When the reaction O-H* + InMe3 → O-InMe2* + CH4 (first ligand exchange) on dried amorphous SiO2, with strained, exposed Si and 1.4 free OH per nm² (lateral cell size 1.45 nm²) is calculated with transition-state theory on RPBE//r2SCAN+rVV10 (remark: r2SCAN+rVV10 missed its lab check on barriers; one patch of a glass that a learned potential made), the log10 of the reaction rate per free site (s⁻¹) from the gas phase at 1 Torr and 100 °C is -8.8, the log10 of the reaction rate per free site (s⁻¹) from the gas phase at 1 Torr and 200 °C is -6.8, the log10 of the reaction rate per free site (s⁻¹) from the gas phase at 1 Torr and 300 °C is -5.6 and the log10 of the reaction rate per free site (s⁻¹) from the gas phase at 1 Torr and 400 °C is -4.7.